Simulation summary

* CHOH on CH₂CHCH₂-precovered Ir(111) (2.9 CH₂CHCH₂/nm²), lateral cell area: 1.03 nm²: rev-vdW-DF2 shortest C-Ir distance (adsorbate C, surface Ir) 1.89 angstrom, d(C–H) in the adsorbate 1.10 angstrom, d(C–O) in the adsorbate 1.32 angstrom, d(O–H) in the adsorbate 1.00 angstrom